DFT results

When SnSiGe2 in I212121 is calculated with PBEsol, the formation energy from the elements is 0.1 eV/atom.
When a 2D sheet of GaS is calculated with HSE06@PBE, the calculated E_gap is 3.3 eV.
We ran PBE on C on the N site (site 2 of 2) in δ-MoN in P63mc (site fraction 1/16) and found that its ΔE_sub is 0.8 eV.
We ran PBE on a neutral Al vacancy (site 1 of 3) in SiAl7 in P4/mmm (32-atom cell, Si-rich) (remark: doubtful: it includes the strain energy of another functional's geometry) and found that its ΔEf is 0.8 eV.
When Ba2ZrTiO6 in P4/mmm is calculated with PBE (remark: doubtful: it includes the strain energy of another functional's geometry), the formation energy from the elements is -3.2 eV/atom.
When a neutral H interstitial in PdTe2 in P-3m1 (27-atom cell) is calculated with PBEsol, the maximum atomic displacement in the host lattice is 0.350 Å.
When C on the N site in Hf2NP in R-3m (x_C = 25%) is calculated with PBE, the lattice parameter a is 3.408 Å, the unit-cell parameter c is 17.67 Å, the average bond length at the dopant site (6 nearest neighbors) is 2.300 Å and the relative change in volume per atom is 0.780 %.
We ran SevenNet-l3i5+D3(BJ) (machine-learned potential) on Cd2MnS3 in P3m1 (remark: not the ground state) and found that its G_VRH is 11.69 GPa, its Hill Young's modulus EH is 33.07 GPa, its C11 is 83.30 GPa, its C12 is 57.23 GPa, its C13 is 51.21 GPa and its C33 is 93.61 GPa.
We ran r2SCAN on a neutral P-on-C antisite in Ti3Mo3C2P4 in P-3m1 (48-atom cell, from the pure elements) and found that its ΔEf is -0.6 eV.
We ran PBE on LiSbSe2 in Cm and found that its shortest interatomic distance is 2.541 Å.
We ran r2SCAN+SOC on the Mg3Zn2HgO6 (100) surface in C2 (14.7 Å thick film) and found that its ionization energy is 6.1 eV.
When As3P in R-3m is calculated with PBE+D3(BJ), the G_VRH is 43.17 GPa, the Hill Young's modulus EH is 103.5 GPa, the C11 is 150.4 GPa, the C12 is 42.76 GPa, the C13 is 31.47 GPa and the C33 is 59.84 GPa.
When Sr2F3Cl in R3m is calculated with PBEsol+D3(BJ), the volume per atom is 19 Å³ per atom.
When the monoclinic CoGe (100) surface in C2/m (11.4 Å thick film) is calculated with MS2, the electronic DOS in a window of about ±0.2 eV centered on the Fermi energy is 0.578 states/eV per atom.
When a (100) film of YPO4 (about 10 Å thick) is calculated with PBE0@PBE, the calculated E_gap is 7.6 eV.
When NiCu in C2/m is calculated with PBEsol, the electronic DOS in a window of about ±0.2 eV centered on the Fermi energy is 1.056 states/eV per atom, the average electron speed at the Fermi level is 2.424 10⁵ m/s, the spin polarization around the Fermi energy is -45.60 % and the largest local spin magnetic moment μ_spin is 0.242 μB.
When a neutral C interstitial in Au in Fm-3m (27-atom cell, from the pure elements) is calculated with MACE-MPA-0 (machine-learned potential), the ΔEf is 4.3 eV.
We ran LDA on a neutral S vacancy (site 1 of 3) in Cd2Zn2S3Se in Pm (32-atom supercell, referenced to the pure elements) (remark: doubtful: it includes the strain energy of another functional's geometry) and found that its ΔEf is 2.9 eV.
We ran r2SCAN on the (11-20) surface of SiC2 in P-3m1 (4.4 Å film) and found that its electron affinity is 4.6 eV.
When the NaO3Cl (001) surface in P21/m (18.7 Å thick film) is calculated with HSE06@PBE, the electron affinity is 1.1 eV.
We ran rSCAN on a neutral Ge vacancy in Pb3C2Ge in P3m1 (supercell size: 24 atoms) and found that its electronic DOS in a window of about ±0.4 eV centered on the Fermi energy is 0.247 states/eV per atom.
When YScTa2O8 in P2 is calculated with r2SCAN, the lattice parameter a is 4.967 Å, the b lattice parameter is 5.676 Å, the unit-cell parameter c is 5.190 Å, the mass density is 7.090 g cm⁻³, the average nearest-neighbour interatomic distance is 1.963 Å and the lattice angle β of the conventional cell is 93.26 degrees.
When Li on the Zn site in beta′-CuZn (x_Li = 12.5%) is calculated with PBEsol+D3(BJ) (remark: doubtful: the k-mesh, or the interpolation on it, may be too coarse), the electronic DOS in a window of about ±0.4 eV centered on the Fermi energy is 0.273 states/eV per atom.
We ran WC on the ZrSiSe (101) surface in P4/nmm (13.2 Å thick film) and found that its work function is 5.0 eV.